DFT results

Task: estimate the DFT-PBEsol result for a self-supporting film (orientation (100), thickness 2.94 nm) of cubic Pt (#225) (15 ML, T = 300 K, I ∥ [011]) (remark: not checked against measurements).
Answer: ballistic conductance per width 64.9 G₀/nm, ballistic conductance per cross-sectional area 1.71 ×10¹⁵ S/m², ratio to the bulk's ballistic conductance per area 0.801 and ratio to the bulk's conductivity (at the same constant relaxation time) 0.613

Task: estimate the RPBE on rescaled r2SCAN geometries result for a self-supporting film (orientation (110), thickness 1.09 nm) of cubic Ir (#225) (thickness: 8 atomic layers, top-side adsorbate: ordered N at 9.5 atoms/nm², temperature: 300 K, transport direction: [001]) (remark: not checked against measurements).
Answer: ballistic conductance per width 14.0 G₀/nm, ballistic conductance per cross-sectional area 0.989 ×10¹⁵ S/m², ratio to the bulk's ballistic conductance per area 0.492 and ratio to the bulk's conductivity (at the same constant relaxation time) 0.205